Simulation summary

Ru(acac)2(CO)2* → Ru(acac)(CO)2* + acac* on Ru(10-15) with 5.9 Al nm⁻² preadsorbed, 1.69 nm² cell, acac: acetylacetonate
functional: harmonic transition-state theory on RPBE//rev-vdW-DF2
remark: the barrier may be too high, as the path starts above the reactants' lowest state; an earlier saddle may be higher; may be too fast, as any rise to the separated fragments isn't counted
log10 of the forward rate constant in s⁻¹ (200 °C): 5.9
log10 of the forward rate constant in s⁻¹ (300 °C): 7.0
log10 of the forward rate constant in s⁻¹ (400 °C): 7.8
log10 of the reaction probability per collision from the gas (300 °C): -0.3

hydrolysis of Si(GeH3)2(OH)–GeH3 (a cluster mimicking SiGe) at the Si–Ge bond promoted by H3PO4(aq), direct mechanism with no adduct intermediate, 3 additional explicit waters, etchant concentration 1 mol/L
functional: LC-ωPBE-D3(BJ)/SMD//B3LYP-D4
remark: this method missed its lab check
Gibbs energy of the reactant complex relative to the separated reactants (25 °C): 7.0 kJ/mol
Gibbs energy of the first transition state relative to the separated reactants (Si-O forms, Si-Ge breaks and H transfer, 25 °C): 111.1 kJ/mol
Gibbs energy of the intermediate relative to the separated reactants (with the bond broken and a new group on the center, 25 °C): 96.1 kJ/mol
Gibbs energy of the second transition state relative to the separated reactants (2 H transfers, 25 °C): 91.1 kJ/mol
Gibbs energy of the product complex relative to the separated reactants (25 °C): -46.5 kJ/mol

Ge(100)-(2×1):H with one H bonded to each Ge of every dimer, band of the rock of CH3 bonded to C (mixed with the rock of CH3 bonded to N; C-C stretch of CH3 bonded to C; the highest in wavenumber of 3 such; 2 modes per cell) at the reacting site after the step Ge-H* + Hf(NEtMe)4 → Ge-Hf(NEtMe)3* + HNEtMe, simulation cell of 1.3 nm²
functional: PBEsol
remark: not checked against measurements; the product may have lower forms
infrared intensity (per cell, field normal to the surface): 0.3 km/mol

Si-terminated HfSi(210) slab with SiBr3I adsorbed (bulk axes b < c < a)
functional: detailed balance with unit sticking on r2SCAN+rVV10//rev-vdW-DF2
remark: the same calculation in rev-vdW-DF2 missed its lab check on binding energies; an adsorbate has partly split; a pose with a barely broken bond is lower; some starts fell apart, so it may be short-lived
log10 of the desorption rate constant in s⁻¹ (200 °C): -8.2
log10 of the desorption rate constant in s⁻¹ (300 °C): -4.0
log10 of the desorption rate constant in s⁻¹ (400 °C): -1.2

rearranged form of amorphous HfO2 with F, then modified (added HF: 3.3 per nm²), recoil ejection of OH from the surface, kick along the outward normal to the group OH as a whole, which has 3 O-Hf bonds to the surface and whose O lies 3.07 Å below the highest atom, 1.19 nm² cell at 0 K, one trajectory after a recoil of 8.114 eV
functional: r2SCAN molecular dynamics
remark: a learned potential made the glass
kinetic energy of the OH along the normal (at 5.74 fs): 7.02 eV
kinetic energy of the OH along the normal (at 12.19 fs): 4.86 eV
kinetic energy of the OH along the normal (at 18.68 fs): 3.18 eV
kinetic energy of the OH along the normal (at 29.12 fs): 1.67 eV
kinetic energy of the OH along the normal (at 42.58 fs): 0.97 eV
kinetic energy of the OH along the normal (at 58.92 fs): 0.72 eV

BN (P63/mmc), layered hexagonal structure, in shear on (10-10) along [-12-10], other stresses relaxed
functional: r2SCAN+rVV10
remark: past the first instability in r2SCAN+rVV10
true shear stress (at 3.5% shear strain): 12.7 GPa
true shear stress (at 7% shear strain): 25.2 GPa
true shear stress (at 10.5% shear strain): 37.4 GPa
true shear stress (at 14% shear strain): 48.9 GPa
true shear stress (at 17.5% shear strain): 59.7 GPa
true shear stress (at 21% shear strain): 69.4 GPa

beta-Ga2O3 (C2/m), C on O's site next to a vacancy of O, on the O site with 4 Ga neighbours at a mean 2.01 Å and the O site with 3 Ga neighbours at a mean 1.87 Å, net spin 1 μB at charge -1 and 0 μB at charge -2, in a metastable form at charge -1
functional: HSE06
remark: one charge is never the lowest (negative U); the carrier changes its orbital on the way; the host also self-traps holes; such barriers missed their lab check, and real ones can be far lower
Marcus capture barrier (hole capture at charge -2): 0.85 eV

amorphous Si28B6P4O75 (BPSG, 3 B : 2 P : 14 Si), reaction B-O + H2S → B-SH + H-O of one molecule with one B-O bond, site-averaged over 3 representative bonds
functional: rev-vdW-DF2 on r2SCAN+rVV10 geometries
remark: barely checked against measurements; the glass is a bond-switching model; probably about 0.2 eV too low, to judge by coupled cluster on molecules; at some sites the attacked bond doesn't fully break
transition-state energy (relative to the free gas and the empty glass): 1.83 eV
activation barrier (from the molecule's lowest state beside the bond): 1.81 eV

c-ZnS:I (F-43m) with I_S on 6.25% of S sites, 1.6×10²¹ cm⁻³, neutral dopants on a regular lattice, r2SCAN cell of the dopant-free crystal, SOC off
functional: TASK on r2SCAN geometries
remark: not checked against measurements; the conduction band edge is ill-defined
shift on doping of the lowest level into which the conduction band edge splits: -0.452 eV
spectral weight of the lowest level into which the conduction band edge splits: 46 %
shift on doping of the second-lowest level into which the conduction band edge splits: 0.414 eV
spectral weight of the second-lowest level into which the conduction band edge splits: 52 %

(111)-oriented aluminum with 1.2 × 10¹⁴ fluorine atoms/cm² added to its bare surface, recoil ejection of F from the surface, one trajectory with 6.61 eV imparted along the outward normal to the topmost atom, F, held to the surface by 1 F-Al bond, 0.83 nm² surface cell at 0 K
functional: r2SCAN molecular dynamics
remark: the fragment may still share charge with the slab where its flight was stopped
rise of the F (at 6.83 fs): 0.54 Å
rise of the F (at 14.77 fs): 1.07 Å
rise of the F (at 22.49 fs): 1.51 Å
rise of the F (at 33.21 fs): 2.04 Å
rise of the F (at 45.52 fs): 2.58 Å
rise of the F (at 56.68 fs): 3.03 Å

cubic Sc2O3 (Ia-3), N on O's site, net spin 1 μB at charge +4 and 2 μB at charge +3, in a metastable form at charge +3
functional: r2SCAN
remark: it has rearranged away from the named sites; one charge is never the lowest (negative U); a lower electronic state was found; such values missed their lab check
relaxation energy (charge +4, from the geometry of charge +3): 1.08 eV
Huang Rhys factor (charge +4, from the geometry of charge +3): 25
effective phonon energy (charge +4, along the +4/+3 configuration coordinate): 37 meV
relaxation energy (charge +3, from the geometry of charge +4): 1.04 eV
Huang Rhys factor (charge +3, from the geometry of charge +4): 23
effective phonon energy (charge +3, along the +4/+3 configuration coordinate): 38 meV

an In vacancy near the interface of HfO2 on In-terminated InAs(001), 0.2 Å into the InAs from interface 2, the lower cation-terminated (001) face of InAs against HfO2, at a site bonded to 2 As + 3 O
functional: r2SCAN
remark: one site in one model; includes a wider rearrangement of the stack; the carrier is trapped on other atoms nearby; the defect moves or rebonds away from this site; not converged with the cell's size; the same calculation in HSE06 missed its lab check
effective correlation energy U (charge 0): -1.63 eV
effective correlation energy U (charge -1): 1.13 eV

SiTi (Pnma, no. 62), substitutional tungsten impurity at the titanium site (W_Ti)
functional: r2SCAN
Bader charge of W: 0.20 e
magnetic moment of W: 0 μB
relaxation volume: -2.8 Å³
shortest W-Si distance: 2.54 Å
shortest W-Ti distance: 3.18 Å

the reaction TiCpCl3* + H* → TiCpCl2* + HCl* on Si/Ti-terminated Ti5Si3(0001)
functional: harmonic transition-state theory on r2SCAN+rVV10//rev-vdW-DF2
remark: the same calculation in rev-vdW-DF2 missed its lab check on barriers; run without spin, with rev-vdW-DF2's change with spin added; the program warned about an electronic state; an adsorbate's ring lies on the surface, and has nearly left its metal; the path's real top is probably higher; only an estimate, as no saddle converged
log10 of the backward rate constant in s⁻¹ (300 °C, per site at unit coverages): 7.7

F-covered (15.3 per nm²) rearranged C54-TiSi2(001), starting from the bare surface, reaction HF(g) → F(surface) + 1/2 H2(g), cell area 1.57 nm²
functional: r2SCAN+rVV10
remark: not checked against measurements; a rebuilt layer, which a real surface needn't reach
mean reaction energy (from zero up to this coverage): -1.60 eV

α-cristobalite SiO2(101) slab with 4.9 single Si–OH groups per square nanometer of surface, reaction O-Si(SiCl3)Cl2* + iPrOH → O-Si(SiCl3)Cl(OiPr)* + HCl (co-reactant's ligand exchange; following O-H* + Si2Cl6 → O-Si(SiCl3)Cl2* + HCl; the grafted Si is bonded to one O of the surface; SiCl3 = trichlorosilyl), simulation cell of area 1.63 nm²
functional: HSE06-D3(BJ)//r2SCAN+rVV10 with a CCSD(T) cluster correction
remark: not checked against measurements
adsorption energy before reaction (negative if bound): -0.86 eV
reaction energy (from the separated reactants to the separated products): -0.38 eV
reaction energy (from the separated reactants to the adsorbed products, before desorption): -0.84 eV
desorption energy of the gaseous product: 0.46 eV

zircon (O4SiZr), vacancy–nitrogen complex (V_O–N_O), charge 0, spin 1/2, about Cs symmetry, nucleus: Zr with 1 N at 2.11 Å and 7 O at 2.14 to 2.34 Å, 3.55 Å from the atom with the most spin
functional: DD-PBE0 on HSE06 geometries
remark: this charge is never the stable one
quadrupole coupling eQVzz/h of ⁹¹Zr: -31.8 MHz
net spin on the atom (in its Voronoi cell): 0.025 electrons

gaseous Pt(CO)3(PMe3), name: tricarbonyl(trimethylphosphine)platinum
functional: binary-encounter-Bethe (BEB) theory on Hartree-Fock orbitals with an ωB97M-V threshold
remark: not checked against measurements
electron-impact ionization rate coefficient (Maxwellian electrons, kT = 2 eV): 8.2e-16 m³/s
electron-impact ionization rate coefficient (Maxwellian electrons, kT = 3 eV): 5.2e-15 m³/s
electron-impact ionization rate coefficient (Maxwellian electrons, kT = 5 eV): 3e-14 m³/s
electron-impact ionization rate coefficient (Maxwellian electrons, kT = 10 eV): 1.6e-13 m³/s

CoSi2 (Fm-3m, no. 225), vacancy-mediated scandium diffusion, starting pair Sc_Co–V_Co, lowest pair with Sc at Si's site, elemental or spontaneous-vacancy rich limits, no competing compounds
functional: r2SCAN
remark: this method missed its lab check; diffusion in real samples may be far faster
activation energy of diffusion with equilibrium vacancies (Co-rich): 2.92 eV
activation energy of diffusion with equilibrium vacancies (Si-rich): 1.69 eV

bixbyite O3Y2, substitutional nickel impurity at the yttrium site (Ni_Y), Y site, CN = 6 (O), d_avg = 2.28 Å, M = 1 μB (q = 0), 2 μB (q = -1)
functional: r2SCAN
mass-weighted displacement ΔQ between the charge states (0/-1): 2.46 amu^½ Å
largest displacement of an atom between the charge states (0/-1): 0.23 Å

single Pt adatom at a close-packed step on vicinal Ir(100)
functional: transition-state theory on RPBE with r2SCAN+rVV10's prefactor
remark: the same calculation in r2SCAN+rVV10 missed its lab check on barriers; the prefactor is assumed, and may be tenfold off
rate per path of descending the step by exchange (25 °C): 7.8e-15 s⁻¹
rate per path of descending the step by exchange (100 °C): 1.6e-09 s⁻¹
rate per path of descending the step by exchange (250 °C): 0.0018 s⁻¹
rate per path of descending the step by exchange (400 °C): 4.0 s⁻¹

otherwise clean GaP(110), reaction AsH3(g) + Cl* → AsH2* + HCl(g) (exchange with a surface group; the molecule's H atom bonds to the surface group's Cl atom, and the rest of the molecule stays on the surface) at a surface Ga atom, a neighbouring P is H-terminated, 1.25 nm² supercell
functional: HSE06-D3(BJ)//r2SCAN+rVV10
remark: not checked against measurements; the barrier may be largely the molecule's release from another site
activation barrier (from the adsorbed state): 1.42 eV
transition-state energy (relative to the separated reactants): 0.26 eV
reverse barrier (from the adsorbed products): 0.04 eV
overall barrier (largest rise from any state to a later one, desorption included): 1.88 eV

amorphous InGaZnO_x (In/Ga/Zn molar ratio 1/3/2), In atom (with a share of the trapped electrons; neighbours O at 2.16, 2.25, 2.27 and 2.28 Å; nearest metal Zn at 2.72 Å; 1.8 Å from the defect) at an O vacancy (charge 0; the missing O was bonded to 2 In and 2 Zn; nearest metals Zn at 1.4 Å, In at 1.8 Å, Zn at 2.3 Å, In at 3.1 Å and Zn at 3.2 Å)
functional: r2SCAN
remark: a learned potential made the glass
gain of s electrons in the atom's sphere (relative to the same atom without the defect): 0.14

interstitial O near the interface of HfO2 on Ge(001), 7.2 Å into the Ge from interface 2, the lower (001) face of Ge against HfO2, bonded to 2 Ge at charge 0, Fermi level at the VBM of Ge, against O2 molecules
functional: HISS
remark: one site in one model; not checked against measurements
formation energy (charge 0): -1.44 eV

zinc-blende InP (F-43m), Nb on In's site, in its lowest form at each charge
functional: HSE06
isotropic principal value of the elastic dipole (positive if it expands the crystal) (charge +2, Fermi level at the valence band top): 0.2 eV

gas-phase reaction MgCp(OMe) → MgCp + OMe
functional: a collision-limit estimate on ωB97M-V//PBE0-D3(BJ)
remark: not checked against measurements
log10 of an upper bound on the high-pressure rate constant in s⁻¹ (200 °C): -26.0
log10 of an upper bound on the high-pressure rate constant in s⁻¹ (300 °C): -18.3
log10 of an upper bound on the high-pressure rate constant in s⁻¹ (400 °C): -12.9

sapphire (Al2O3), substitutional palladium impurity at the aluminum site (Pd_Al), q = 0, S = 1/2, approximately C1 symmetry
functional: DD-PBE0 on HSE06 geometries
net spin on all the Al atoms: 0.00 electrons
net spin on all the O atoms: 0.36 electrons
net spin on all the Pd atoms: 0.64 electrons

gaseous TaCl2(OH), name: dichloro(hydroxo)tantalum
functional: ωB97M-V//ωB97X-D3(BJ)
remark: not checked against measurements; spin-contaminated
anion vertical detachment energy (the anion is rearranged): 1.34 eV

polar orthorhombic (Pca21) HfO2 with Eu on 12.5% of the cation sites and compensating vacancies on 3.12% of the O sites, stress-free, one quasi-random Hf28Eu4O62 cell, uniform polarization reversal with the polar and spacer layers swapping roles
functional: HSE06 on r2SCAN+rVV10 geometries
remark: not checked against measurements
switching barrier: 47.0 meV per formula unit

tungstenite (S2W) (P63/mmc, no. 194), substitutional nitrogen impurity at the sulfur site (N_S), 2H polytype, at the measured lattice, charge 0, C3v symmetry, local vibrational mode: the 3rd highest of 3, mostly of atoms other than the defect's N, in a phonon gap
functional: RPBE
remark: its lab check passed, but had no case like this
harmonic wavenumber: 194 cm-1

the aqueous cleavage of the Si-N bond of SiH(OH)2-NHSiH3 (a cluster model of silicon nitride) by two HF, 3 further explicit waters, etchant at 1 mol/L, its parts already together, associative path
functional: LC-ωPBE-D3(BJ)/SMD//B3LYP-D4
remark: this method missed its lab check; in ωB97M-V/SMD it lies below a neighboring minimum, so is no barrier from that side
Gibbs energy of the second transition state relative to the separated reactants (Si-N breaks, 25 °C): -8.1 kJ/mol

Li-Ta co-doped wurtzite AlN with 8.33% Li and 8.33% Ta on the cation sites, zero stress, single Al40Li4Ta4N48 SQS, lowest-energy unconstrained switching path found, 48 f.u. reversed
functional: PBEsol
remark: not checked against measurements
switching barrier: 57.5 meV per formula unit